DFT results

Cs2Al2SO3 [R-3m]
functional: DFT-HSE06
calculated energy band gap: 4.75 eV